- amorphous indium zinc oxide with an atomic In:Zn ratio of 1:3, metal with a share of the trapped electrons at an O vacancy (charge 0): r2SCAN ΔSCF (remark: not checked against measurements; a learned potential made the glass; most sites may ionize in a larger cell; some sites include a lasting rearrangement of the glass) In 3d binding energy minus its mean value in the defect-free film (averaged over 14 In sites) -0.33 eV, In 3d CLS (min. of 14 In sites, site BE minus average In BE in the defect-free film) -0.59 eV, ΔBE(In 3d) relative to the In mean in the defect-free film (max of 14 In sites) 0.09 eV, 1σ scatter in ΔE$_{B}$(In 3d) over 14 sites where the atom is In 0.22 eV, In 3d XPS binding-energy shift from the element's average in the defect-free film (mean over the 10 sites 4-fold coordinated by O) -0.28 eV, In 3d XPS binding-energy shift from the element's average in the defect-free film (mean over the 3 sites 5-fold coordinated by O) -0.48 eV
- non-crystalline In–Ga–Zn oxide with [In]:[Ga]:[Zn] = 2:2:1, In atom (with a share of the trapped electrons; neighbours O at 2.17, 2.18, 2.20, 2.29 and 2.34 Å; nearest metal In at 2.83 Å; 4.95 Å from the defect) at interstitial H (charge -1; as a hydroxyl; nearest metals Ga at 2.4 Å, Zn at 2.4 Å, Ga at 2.6 Å, In at 2.8 Å and Zn at 2.9 Å): LAK ΔSCF on r2SCAN geometries (remark: not checked against measurements; a learned potential made the glass; it may ionize in a larger cell; metals trap two of the electrons, and in HSE06 such forms are almost never as stable as charge +1; without the cell's charged background, about 0.2 eV higher per unit of positive charge) E$_{B}$(In 3d) − ⟨E$_{B}$(In 3d, defect-free film)⟩ -0.22 eV
- amorphous InGaZnO4 of low density (5.24 g/cm³), In atom (with a share of the trapped electrons; neighbours O at 2.04, 2.13 and 2.22 Å; nearest metal In at 2.78 Å; 2.87 Å from the defect) at interstitial H (charge -1; as a hydroxyl; nearest metals Zn at 2.3 Å, Zn at 2.6 Å, In at 2.9 Å, In at 3.0 Å and In at 3.3 Å): LAK ΔSCF on r2SCAN geometries (remark: not checked against measurements; a learned potential made the glass; metals trap two of the electrons, and in HSE06 such forms are almost never as stable as charge +1; without the cell's charged background, about 0.2 eV higher per unit of positive charge) E$_{B}$(In 3d) − ⟨E$_{B}$(In 3d, defect-free film)⟩ 0.38 eV
- non-crystalline In–Ga–Zn oxide with [In]:[Ga]:[Zn] = 1:3:2, In atom (neighbours O at 2.11, 2.12, 2.15 and 2.19 Å; H at 1.80 Å; nearest metal Zn at 3.00 Å; 1.8 Å from the defect) at interstitial H (charge -1; as H on metal; nearest metals In at 1.8 Å, Zn at 2.0 Å, In at 2.8 Å, Ga at 2.9 Å and Zn at 3.2 Å): HSE06 ΔSCF on r2SCAN geometries (remark: not checked against measurements; a learned potential made the glass; usually not the lowest form at this charge; without the cell's charged background, about 0.2 eV higher per unit of positive charge) E$_{B}$(In 3d) − ⟨E$_{B}$(In 3d, defect-free film)⟩ -0.25 eV